Calculated properties

## Fe4CrV5 [P4/mmm, No. 123]
rVV10 results
ΔHf: -0.2 eV/atom

## InScS2 [R3m, No. 160]
RPA@r2SCAN results
ΔHf: -1.6 eV/atom

## SrCaTe4 [P4/nbm]
PET-OMat-S (machine-learned potential) results
ΔHf: -1.1 eV/atom

## ZnHf4In5 [P4/mmm]
LDA results
remark: doubtful: it includes the strain energy of another functional's geometry
ΔHf: -0.1 eV/atom

## InRu2P [Cmcm]
LDA results
remark: doubtful: it includes the strain energy of another functional's geometry
ΔHf: -0.3 eV/atom

## Ga3Sc6Cd2Mg [C2/m, No. 12]
MACE-MPA-0 (machine-learned potential) results
ΔHf: -0.4 eV/atom

## SbGaCl6 [R-3, No. 148]
HSE results
remark: doubtful: it includes the strain energy of another functional's geometry
ΔHf: -0.9 eV/atom

## Hg2Zn4SeTe5 [P3m1]
PET-OMAD-S+D3(BJ) (machine-learned potential) results
ΔHf: -0.2 eV/atom

## BiSnAg [P-43m, No. 215]
r2SCAN+SOC results
remark: doubtful: it includes the strain energy of another functional's geometry
ΔHf: 0.2 eV/atom

## SnBiTe3 [R-3]
rev-vdW-DF2 results
ΔHf: -0.2 eV/atom

## NiMgGe2 [Cmcm, No. 63]
HSE results
ΔHf: -0.2 eV/atom

## ordered CuInSe1.75S0.25 [Imm2, No. 44]
PET-MAD-S 1.6 (machine-learned potential) results
ΔHf: -0.6 eV/atom

## BiBaBS4 [C2/m, No. 12]
r²SCAN results
ΔHf: -1.1 eV/atom

## ordered Mg0.5Zn0.5PbTe2 [P3m1, No. 156]
r²SCAN results
ΔHf: -0.5 eV/atom

## YIrIn [C2/m]
PET-OMat-S (machine-learned potential) results
remark: doubtful: it relaxed to a cell whose proportions differ from the given one's by over 8%
ΔHf: -0.6 eV/atom

## ordered BeGe0.5Si0.5As2 [I-4, No. 82]
SCAN results
remark: doubtful: it includes the strain energy of another functional's geometry
ΔHf: -0.3 eV/atom